{"compound": "isolated Ru adatom on Co(0001) with 25% Ti in the top layer", "method": "RPBE", "remark": "the added element's arrangement is assumed", "shortest adatom–Co bond length at the global-minimum site [angstrom]": 2.35, "had at the global-minimum site (zero at the clean surface's outermost atom) [angstrom]": 1.56, "Bader charge at the lowest-energy site [e]": -0.36, "adatom spin moment magnitude (Hirshfeld) at the preferred adsorption site [Bohr magnetons]": 1.69}